Simulation summary

Q: What does r²SCAN with a full core hole give for an O atom (of a hydroxyl; neighbours Ga at 1.83 Å (which has 4 O), Ga at 2.06 Å (5 O); H at 0.973 Å; 0.97 Å from the defect) at interstitial H (charge +1; as a hydroxyl; nearest metals Ga at 2.4 Å, Zn at 2.6 Å, Ga at 2.6 Å, Zn at 3.1 Å and Ga at 3.1 Å) in amorphous Ga-Zn mixed oxide with a molar Ga-to-Zn ratio of 5:1 (broadened by 1 eV, energy scale aligned to the experimental peak of ZnO) (remark: such values missed their lab check; a learned potential made the glass; includes a lasting rearrangement of the glass)?
A: The rising-edge energy at 0.25 Mb in the O K-edge absorption spectrum is 533.95 eV, the O K-edge XAS centroid (528–548 eV) is 539.80 eV, the 1st peak energy in O K-XANES (of 3 peaks) is 536.7 eV, the O K-edge photoabsorption peak location (no. 2 of 3) is 540.0 eV and the O K-edge absorption peak energy (3rd of 3 peaks) is 542.1 eV.

Q: What does LAK with a full core hole on r²SCAN geometries give for an O atom (neighbours Ga at 1.82 Å (which has 4 O), In at 2.04 Å (5 O), In at 2.19 Å (6 O)) in amorphous In-Ga mixed oxide with a molar In-to-Ga ratio of 2:1 (defect-free, melt-quenched sample 4, broadened by 1 eV, energy scale aligned to the experimental peak of ZnO) (remark: such values missed their lab check; a learned potential made the glass)?
A: The rising-edge energy at 0.25 Mb in the O K-edge absorption spectrum is 531.79 eV, the O K-edge XAS centroid (528–548 eV) is 538.46 eV, the 1st peak energy in O K-XANES (of 3 peaks) is 533.6 eV, the O K-edge photoabsorption peak location (no. 2 of 3) is 537.6 eV and the O K-edge absorption peak energy (3rd of 3 peaks) is 539.6 eV.

Task: estimate the r²SCAN with half a core hole result for the mean spectrum of 8 random O atoms in amorphous Ga-Zn mixed oxide with a molar Ga-to-Zn ratio of 1:5 (defect-free, melt-quenched sample 7, broadened by 1 eV, energy scale aligned to the experimental peak of ZnO) (remark: such values missed their lab check; a learned potential made the glass).
Answer: rising-edge energy at 0.25 Mb in the O K-edge absorption spectrum 531.90 eV, O K-edge XAS centroid (528–548 eV) 538.97 eV, 1st peak energy in O K-XANES (of 2 peaks) 537.5 eV and O K-edge photoabsorption peak location (no. 2 of 2) 545.1 eV

Q: What does r²SCAN with a full core hole give for an O atom (neighbours Ga at 1.88 Å (which has 4 O), Zn at 1.97 Å (4 O), Zn at 2.02 Å (4 O), Zn at 2.42 Å (5 O)) in amorphous Ga-Zn oxide (Ga:Zn = 1:2) (defect-free, quenched sample 7, 1 eV broadening, energy scale calibrated to ZnO's measured peak) (remark: such values missed their lab check; a learned potential made the glass)?
A: The rising-edge energy at 0.25 Mb in the O K-edge absorption spectrum is 531.93 eV, the O K-edge XAS centroid (528–548 eV) is 538.46 eV, the 1st peak energy in O K-XANES (of 4 peaks) is 533.5 eV, the O K-edge photoabsorption peak location (no. 2 of 4) is 536.4 eV, the O K-edge absorption peak energy (3rd of 4 peaks) is 540.5 eV and the O K-edge NEXAFS peak position (4th of 4) is 543.2 eV.

Q: What does r²SCAN with half a core hole give for an O atom (neighbours Ga at 1.92 Å (which has 4 O), In at 2.15 Å (5 O), Ga at 2.18 Å (5 O), In at 2.19 Å (5 O); 2.5 Å from the defect) at an O vacancy (charge +2; the missing O was bonded to 1 In and 2 Ga; nearest metals In at 2.2 Å, Ga at 2.7 Å, Ga at 2.8 Å, In at 3.3 Å and Ga at 3.5 Å) in amorphous In-Ga-Zn-O (In:Ga:Zn = 1:4:1) (broadened by 1 eV, energy scale aligned to the experimental peak of ZnO) (remark: such values missed their lab check; a learned potential made the glass)?
A: The rising-edge energy at 0.25 Mb in the O K-edge absorption spectrum is 531.58 eV, the O K-edge XAS centroid (528–548 eV) is 538.93 eV, the 1st peak energy in O K-XANES (of 3 peaks) is 535.6 eV, the O K-edge photoabsorption peak location (no. 2 of 3) is 540.9 eV and the O K-edge absorption peak energy (3rd of 3 peaks) is 547.0 eV.

Task: estimate the LAK with a full core hole on r²SCAN geometries result for an O atom (of a hydroxyl; neighbours Zn at 2.03 Å (which has 4 O), In at 2.23 Å (5 O), In at 2.24 Å (6 O); H at 0.969 Å; 0.97 Å from the defect) at interstitial H (charge +1; as a hydroxyl; nearest metals Zn at 2.3 Å, In at 2.4 Å, In at 2.6 Å, In at 2.7 Å and In at 3.5 Å) in amorphous In-Ga-Zn-O (In:Ga:Zn = 3:2:1) (broadened by 1 eV, energy scale aligned to the experimental peak of ZnO) (remark: such values missed their lab check; a learned potential made the glass).
Answer: rising-edge energy at 0.25 Mb in the O K-edge absorption spectrum 533.20 eV, O K-edge XAS centroid (528–548 eV) 539.29 eV, 1st peak energy in O K-XANES (of 3 peaks) 534.6 eV, O K-edge photoabsorption peak location (no. 2 of 3) 539.1 eV and O K-edge absorption peak energy (3rd of 3 peaks) 541.6 eV

Q: What does r²SCAN with a full core hole give for an O atom (neighbours Ga at 1.81 Å (which has 4 O), Zn at 1.88 Å (4 O), Zn at 1.95 Å (4 O)) in underdense amorphous InGaZnO4 of density 5.53 g/cm³ (defect-free, melt-quenched sample 6, broadened by 1 eV, energy scale aligned to the experimental peak of ZnO) (remark: such values missed their lab check; a learned potential made the glass)?
A: The rising-edge energy at 0.25 Mb in the O K-edge absorption spectrum is 532.28 eV, the O K-edge XAS centroid (528–548 eV) is 538.56 eV and the photon energy at the only peak of the oxygen K-edge X-ray absorption spectrum is 535.8 eV.

Q: What does r²SCAN with half a core hole give for an O atom (of a hydroxyl; neighbours Ga at 1.85 Å (which has 4 O), In at 2.12 Å (6 O); H at 1.019 Å; 1.02 Å from the defect) at interstitial H (charge +1; as a hydroxyl; nearest metals Ga at 2.4 Å, Ga at 2.5 Å, In at 2.5 Å, Ga at 2.7 Å and Ga at 3.3 Å) in amorphous In-Ga mixed oxide with a molar In-to-Ga ratio of 1:5 (broadened by 1 eV, energy scale aligned to the experimental peak of ZnO) (remark: such values missed their lab check; a learned potential made the glass)?
A: The rising-edge energy at 0.25 Mb in the O K-edge absorption spectrum is 533.46 eV, the O K-edge XAS centroid (528–548 eV) is 540.56 eV, the 1st peak energy in O K-XANES (of 2 peaks) is 541.4 eV and the O K-edge photoabsorption peak location (no. 2 of 2) is 544.5 eV.

Task: estimate the r²SCAN with a full core hole result for an O atom (neighbours Ga at 1.85 Å (which has 4 O), Ga at 1.86 Å (4 O), Ga at 1.96 Å (5 O); 3.0 Å from the defect) at an O vacancy (charge +2; the missing O was bonded to 3 Ga; nearest metals Ga at 2.2 Å, Ga at 2.6 Å, Ga at 2.6 Å, Ga at 3.1 Å and Ga at 3.2 Å) in amorphous In-Ga mixed oxide with a molar In-to-Ga ratio of 1:2 (broadened by 1 eV, energy scale aligned to the experimental peak of ZnO) (remark: such values missed their lab check; a learned potential made the glass; includes a lasting rearrangement of the glass).
Answer: rising-edge energy at 0.25 Mb in the O K-edge absorption spectrum 532.49 eV, O K-edge XAS centroid (528–548 eV) 538.96 eV, 1st peak energy in O K-XANES (of 2 peaks) 535.2 eV and O K-edge photoabsorption peak location (no. 2 of 2) 547.1 eV

Task: estimate the r²SCAN with half a core hole result for an O atom (neighbours Zn at 1.92 Å (which has 3 O), Zn at 1.93 Å (4 O), Zn at 1.97 Å (4 O), Zn at 2.13 Å (5 O); 3.31 Å from the defect) at an O vacancy (charge +2; the missing O was bonded to 1 In and 3 Zn; nearest metals Zn at 2.3 Å, In at 2.4 Å, Zn at 2.8 Å, Zn at 2.9 Å and Zn at 3.0 Å) in amorphous In-Zn oxide (In:Zn = 1:2) (1 eV broadening, energy scale calibrated to ZnO's measured peak) (remark: such values missed their lab check; a learned potential made the glass).
Answer: rising-edge energy at 0.25 Mb in the O K-edge absorption spectrum 531.58 eV, O K-edge XAS centroid (528–548 eV) 538.75 eV, 1st peak energy in O K-XANES (of 2 peaks) 535.5 eV and O K-edge photoabsorption peak location (no. 2 of 2) 538.6 eV

Task: estimate the LAK with a full core hole on r²SCAN geometries result for an O atom (neighbours Ga at 1.88 Å (which has 5 O), Zn at 2.07 Å (5 O), In at 2.08 Å (5 O), Zn at 2.27 Å (5 O); 3.16 Å from the defect) at an O vacancy (charge +2; the missing O was bonded to 3 In; nearest metals In at 2.5 Å, In at 2.6 Å, In at 3.0 Å, Zn at 3.2 Å and Zn at 3.4 Å) in amorphous In-Ga-Zn-O (In:Ga:Zn = 3:1:2) (broadened by 1 eV, energy scale aligned to the experimental peak of ZnO) (remark: such values missed their lab check; a learned potential made the glass).
Answer: rising-edge energy at 0.25 Mb in the O K-edge absorption spectrum 531.48 eV, O K-edge XAS centroid (528–548 eV) 538.75 eV, 1st peak energy in O K-XANES (of 3 peaks) 534.6 eV, O K-edge photoabsorption peak location (no. 2 of 3) 540.6 eV and O K-edge absorption peak energy (3rd of 3 peaks) 545.9 eV

Task: estimate the r²SCAN with half a core hole result for an O atom (neighbours Ga at 1.88 Å (which has 4 O), Ga at 1.90 Å (4 O), Ga at 1.92 Å (5 O)) in amorphous Ga-Zn mixed oxide with a molar Ga-to-Zn ratio of 2:1 (defect-free, melt-quenched sample 6, broadened by 1 eV, energy scale aligned to the experimental peak of ZnO) (remark: such values missed their lab check; a learned potential made the glass).
Answer: rising-edge energy at 0.25 Mb in the O K-edge absorption spectrum 533.02 eV, O K-edge XAS centroid (528–548 eV) 539.21 eV, 1st peak energy in O K-XANES (of 2 peaks) 536.3 eV and O K-edge photoabsorption peak location (no. 2 of 2) 539.1 eV